{"formula": "freestanding (101)-oriented HfO2 thin film 8 cation layers thick, cut from the ferroelectric orthorhombic Pca2_1 phase", "case": "polar axis c, 1×2 cell, with 1 × (OH⁻ added on the positive face and H⁺ added on the negative face) per 73 Å² cell", "xc": "r2SCAN+rVV10", "remark": "not checked against measurements; the bare film is only metastable; sensitive to the arrangement of H", "Δ(E_vac − E_VBM) relative to the bare film (bulk VBM, mean of the two faces) [eV]": -0.14}
{"formula": "Ga3AlP4", "sg": "P-43m", "case": "Ir on Ga's site, an ordered alloy", "xc": "G₀W₀@r2SCAN + r2SCAN relaxation energies", "remark": "spin-orbit coupling matters here, and is left out; less sure for a partly filled d or f shell; a charge may not be stable; a lower state may be missing; not converged with the cell's size; not checked against measurements", "double donor level (2+/+) above Ev [eV]": 0.29}
{"formula": "bare (110)-oriented molybdenum surface", "case": "surface Mo atom (bonded to 10 Mo, and to N of the adsorbate; 0.1 Å above the adsorbate-free surface's top heavy atom) beside intact adsorbed HNEtMe, coverage 0.89 per nm²", "xc": "r2SCAN on r2SCAN+rVV10 geometries", "Q_Bader of Mo (ground state) [e]": 0.20, "Bader charge of Mo with the core hole (hole charge included) [e]": -0.24}
{"formula": "amorphous In-Ga-O with In:Ga = 1:2", "case": "Ga atom (bonded to 4 O; 3.84 Å from the defect) at an O vacancy (charge +2; the missing O was bonded to 1 In and 2 Ga; nearest metals Ga at 1.7 Å, Ga at 2.0 Å, In at 2.5 Å, Ga at 3.0 Å and Ga at 3.0 Å)", "xc": "HSE06 on r2SCAN geometries", "remark": "such values missed their lab check; a learned potential made the glass; the sign means little, as η is near 1", "⁷¹Ga C_Q [MHz]": 18.5}
{"formula": "amorphous In-Ga oxide (In:Ga = 3:1)", "case": "In atom (bonded to 5 O and 1 H; to 6 O without the defect; 2.17 Å from the defect) at an O vacancy holding one H (charge +1; as H on metal; the missing O was bonded to 3 In and 1 Ga; nearest metals Ga at 1.8 Å, In at 2.2 Å, In at 2.3 Å, In at 2.8 Å and Ga at 3.4 Å)", "xc": "r2SCAN meta-GGA", "remark": "not checked against measurements; a learned potential made the glass; without the cell's charged background, about 0.2 eV higher per unit of positive charge; with the core hole its sign may differ", "initial-state In 1s binding energy relative to the average for indium in the defect-free film [eV]": 0.39, "initial-state chemical shift of the In 1s XPS binding energy from the same atom's defect-free value [eV]": 0.35}
{"formula": "dissociation of adsorbed TiO into adsorbed Ti and adsorbed O on N/Ti-terminated TiN(100)", "xc": "r2SCAN+rVV10//rev-vdW-DF2", "remark": "the same calculation in rev-vdW-DF2 missed its lab check", "activation energy (Ea) relative to the adsorbed reactant state [eV]": 2.32}
{"formula": "aqueous Si-O hydrolysis of low-k OSG (cluster model Si(CH3)2(OH)-OH)", "case": "3 further explicit waters, in pure water, associative path", "xc": "ωB97M-V/SMD//B3LYP-D4", "remark": "this method missed its lab check", "relative electronic energy of intermediate 3 (adduct, separated reactants as zero) [kJ/mol]": 68.1, "electronic energy of the fourth transition state relative to the separated reactants (Si-O breaks and 3 H transfers) [kJ/mol]": 84.2, "electronic energy of the exit-channel complex relative to the separated-reactant asymptote [kJ/mol]": -36.3}
{"formula": "Sn on Ga's site with added H near the interface of amorphous Al2O3 on β-Ga2O3(-201)", "case": "7.0 Å into the β-Ga2O3 from interface 1", "xc": "HSE06 hybrid DFT", "remark": "one site in one model; its depth differs with its charge; not checked against measurements", "binding energy (positive if bound) relative to interstitial H 4.3 Å into the β-Ga2O3 (Fermi level at the VBM of β-Ga2O3) [eV]": -0.46, "binding energy (positive if bound) relative to interstitial H 4.3 Å into the β-Ga2O3 (Fermi level at mid-gap of β-Ga2O3) [eV]": -0.46, "binding energy (positive if bound) relative to interstitial H 4.3 Å into the β-Ga2O3 (Fermi level at the CBM of β-Ga2O3) [eV]": -0.46}
{"formula": "(0001) surface of β-Si3N4 bearing 6.0 NH2 and 6.0 NH per square nanometer", "case": "band of the rock of NH2 bonded to Si (3 modes per cell) at the reacting site before the step N-H* + Mo(NtBu)2(NMe2)2 → N-Mo(NtBu)2(NMe2)* + HNMe2, 1.5 nm² cell", "xc": "r2SCAN+rVV10", "remark": "not checked against measurements", "infrared band strength per cell for out-of-plane polarisation [km/mol]": 4.3}
{"formula": "MoC", "sg": "P-6m2, no. 187", "case": "Ag diffusing by the vacancy mechanism, on C's site, paired with a vacancy of C", "xc": "HSE06 on r2SCAN geometries", "remark": "not checked against measurements; an upper bound; a hybrid on so coarse a k-mesh is unreliable in a metal; activation energies built on it missed their lab check", "Em in the (001) plane [eV]": 3.12}
{"formula": "quartz-type GeO2", "case": "Hf–N defect pair (Hf_Ge–N_O), charge +1, spin 1, about C1 symmetry, nucleus: Hf with 4 O at 1.90 to 2.27 Å and 1 N at 2.35 Å, part of the defect, 2.35 Å from the atom with the most spin", "xc": "HSE06 hybrid DFT", "remark": "the isotropic part lacks core polarization", "isotropic hyperfine coupling constant of ¹⁷⁷Hf [MHz]": -14.2, "¹⁷⁷Hf anisotropic hyperfine parameter b (A∥ = a + 2b) [MHz]": -0.36}
{"formula": "wurtzite AlN", "sg": "P63mc, no. 186", "case": "Be–Sc defect pair (Be_Al–Sc_Al), charge +1, spin 1, about C1 symmetry, nucleus: Sc with 4 N at 2.02 to 2.14 Å, part of the defect, 3.77 Å from the atom with the most spin", "xc": "HSE06 hybrid DFT", "remark": "transition-metal guests' couplings missed their lab check", "scandium-45 isotropic hyperfine constant [MHz]": 36.9, "⁴⁵Sc dipolar hyperfine coupling constant T (A∥ = a_iso + 2T) [MHz]": 13.7}
{"formula": "isolated Sn adatom at the B-type step (triangular microfacet) on Ti(0001)", "xc": "r2SCAN+rVV10", "remark": "this method missed its lab check on metal adatoms; the adatom is metastable, as it's lower once it enters or rearranges the surface", "adatom adsorption energy at the lower step edge, referenced to the isolated atom (negative if bound) [eV]": -5.080}
{"formula": "lanthanum-doped ZrO2 in the polar Pca2_1 phase, La on 6.25% of cation sites with compensating V_O on 1.56% of O sites", "case": "(111) film at +2% biaxial strain, one quasi-random Zr30La2O63 cell, lowest unconstrained path found for polarization reversal in 32 formula units", "xc": "DFT-LDA", "remark": "not checked against measurements", "polarisation switching barrier [meV per formula unit]": 29.9}
{"formula": "bare monoclinic ZrO2(-111)", "case": "ordered monolayer of the sulfonic acid C10H5F17O3S (R-SO3H → RSO3* + H*, R = 1H,1H,2H,2H-perfluorodecyl, H* on a surface anion), 2.25 molecules per nm², 1 per cell", "xc": "BEEF-vdW on rev-vdW-DF2 geometries", "remark": "not checked against measurements", "energy change per molecule on reaction of the gas with the uncoated surface (negative if energy is released) [eV]": -3.29}
{"formula": "CH3N(CH3)CHC(CH2)O* → CH3N(CH2)CHC(CH2)O* + H* on the Ni/Si-terminated NiSi(010) surface (lattice parameters b < a < c)", "xc": "rev-vdW-DF2", "remark": "not checked against measurements", "reaction energy with each species adsorbed separately [eV]": -0.36}